Computed values

## a-InGaZnO₄ (cooling rate 270 K/ps), O atom (bonded to 2 In, 1 Ga and 1 Zn; 3.96 Å from the defect) at an O vacancy (charge +2; the missing O was bonded to 2 In and 1 Ga; nearest metals Ga at 2.1 Å, In at 2.4 Å, In at 2.8 Å, Ga at 3.5 Å and In at 3.8 Å)
r²SCAN results
remark: not checked against measurements; a learned potential made the glass; includes a lasting rearrangement of the glass; without the cell's charged background, about 0.2 eV higher per unit of positive charge; with the core hole its sign may differ
initial-state O 1s binding-energy shift (relative to its element's mean in the defect-free film): 0.58 eV
initial-state O 1s binding-energy shift (relative to the same atom without the defect): 0.34 eV